Formula; Symmetry; Functional; Density [g/cm³]; Energy above competing phases [meV/atom]; Cohesive energy [eV/atom]
Si5As2P2H8; No. 5; r2SCAN meta-GGA; 2.13; 26; 3.26
LuHgF3; No. 221; r2SCAN meta-GGA; 8.59; 210; 4.79